1. amorphous InGaZnO4 with 6.9 OH per nm², C atom (in C8H25N4Sn; bonded to 3 H and N; one of 8 alike) of reacted Sn(NMe2)4 (turned into C8H25N4Sn (with H from the slab, on Ga and O)), coverage 0.86 per nm²: PBEsol ΔSCF on r2SCAN+rVV10 geometries (remark: its lab check passed, but had no case like this; one small patch, and a learned potential made the glass; the surface is metastable, as it has a lower form; other products may be lower) core-level C 1s binding energy (from the vacuum level of the adsorbate-free surface, calibrated to one measured line) 290.66 eV